Computed values

Formula; Space group; Theory; Remark; Heat of formation [eV/atom]
NaZn4As3; P4/mmm; hybrid DFT (HSE06); -; -0.31
ZnAsP; R3m; DFT (r2SCAN); -; 0.21
LaCu2Ga; P6_3/mmc; DFT (r2SCAN); -; -0.36
SbTeO; I4/mmm; DFT (r2SCAN); doubtful; -0.54
Cs2MgCoAg2S4; C222; hybrid DFT (HSE06); -; -1.00
YBiIn2O6; P-6m2; LAK; doubtful: it includes the strain energy of another functional's geometry; -2.29
HfMoNb; P4/nmm; PET-OMAD-S (machine-learned potential); -; -0.06
LuV2; P6/mmm; DFT (r2SCAN); -; 0.42